Simulation summary

Q: What does HSE06-D3(BJ) give for the band of the antisymmetric N-H stretch of hydrogen-bonded NH2 bonded to Si (one mode per cell) at the reacting site after the step N-H* + RuCp2 → N-Ru(C5H5)* + CpH on β-Si3N4(0001) with NH2 and NH coverages of 6.0 and 6.0 nm⁻² (1.5 nm² surface cell) (remark: the product may have lower forms)?
A: The mean length of the bonds involved in the stretch is 1.009 Å.

Q: What does r2SCAN+rVV10 give for the etch step (*O)3Si(OH) + HF(g) → (*O)2SiF(OH) + *OH (HF breaking the Si-O back bond, with a neighbouring group of the surface as the proton's relay) on a-SiO2 (1.4 free OH nm⁻²) (initial coordination shell of the reacting Si: 4 O at 1.62, 1.63, 1.65 and 1.66 Å, scissile bond 1.63 Å, supercell area 1.45 nm²) (remark: not checked against measurements; one patch of a glass that a learned potential made; one site of one small amorphous model; the surface is metastable, as it has a lower form)?
A: The reaction energy from separated reactants to product at the most favorable site found is -2.13 eV.

Task: estimate the HSE06 on r2SCAN geometries result for an O atom (bonded to 2 Ga and 2 Zn; 2.59 Å from the defect) at an O vacancy holding one H (charge -1; as H on metal; the missing O was bonded to 1 Ga and 3 Zn; nearest metals Ga at 1.6 Å, Zn at 1.8 Å, Zn at 2.1 Å, Zn at 2.7 Å and Ga at 3.2 Å) in amorphous Ga-Zn oxide (Ga:Zn = 1:5) (remark: such values missed their lab check; a learned potential made the glass; metals trap two of the electrons, and in HSE06 such forms are almost never as stable as charge +1; the sign means little, as η is near 1).
Answer: oxygen-17 quadrupolar coupling C_Q 2.51 MHz

Q: What does r2SCAN ΔSCF on r2SCAN+rVV10 geometries give for a Cl atom (bonded to Ti; one of 2 alike) of intact adsorbed TiCl4 on bare GaAs (110) substrate (surface coverage 0.74 nm⁻²) (remark: not checked against measurements)?
A: The Cl 2p3/2 core-level shift (CLS) from the line of Cl bound to Ti in gas-phase TiCl4 is -2.76 eV, the Cl 2p3/2 BE shift, initial-state part (reference: Cl bonded to Ti in gas-phase TiCl4) is -0.91 eV and the final-state relaxation contribution to the Cl 2p3/2 chemical shift from chlorine bonded to titanium in the free TiCl4 molecule is -1.85 eV.

Task: estimate the RPBE//rev-vdW-DF2 result for Si3H8(ads) → SiH3SiH2SiH2(ads) + H(ads) on Si-terminated tetragonal MoSi2(112), (CH3)3CN-precovered at 2.4 nm⁻² (supercell area of 1.65 nm²).
Answer: reverse Ea relative to isolated adsorbed products 1.66 eV and transition-state energy referenced to the vapor-phase reactant 1.67 eV

Q: What does r²SCAN give for decohesion at a (100) layer of rhodium atoms substituting for copper in Cu (Fm-3m) (3.92 Rh atoms/nm² (1 per 4 primitive surface cells), charge-neutral supercell, cleaved between atomic layers 1.79 Å apart, Rh on the relaxed cleavage surface)?
A: The workfunction (of the face with Rh) is 4.8 eV.

Task: estimate the PBEsol result for Mg randomly substituted for Al in Al (Fm-3m) (concentration of 5.8 per 100 host sites).
Answer: typical Mg–Mg nearest-neighbor distance 3.64 Å, typical distance d(Mg–Al) to the closest Al atom 2.86 Å and typical Al–Al nearest-neighbor distance 2.82 Å

Task: estimate the r²SCAN result for Ti-doped Si (Fd-3m, 3.12 at.% substitutional Ti, 1.5×10²¹ cm⁻³) (periodic neutral impurities, r2SCAN lattice of the undoped host, spin-orbit coupling neglected) (remark: not checked against measurements).
Answer: energy shift of the top of the valence band on doping, with the cores of the host atoms lined up -0.202 eV, spectral weight retained by the valence band edge 81 %, fraction of the valence band edge state on titanium 24 %, host-core-aligned shift of the conduction band minimum (CBM) with doping -0.196 eV, unfolded spectral weight of the conduction band minimum 52 % and Ti character of the CBM 56 %